| Formula | Space group | Functional | Result |
|---|---|---|---|
| AlHf2N MAX phase | - | HSE06 hybrid DFT | thermal-conductivity-weighted median phonon mean free path at 300 K from HSE06 BTE calculations 83.8 nm; fractional four-phonon scattering rate Γ_4/Γ_tot of heat-carrying phonons at 300 K from the HSE06 Boltzmann transport equation (BTE) 7.3 % |
| Hg2CdTe3 | Imm2 | HSE06+D3 | magnetic moment 0.00 Bohr magnetons per atom |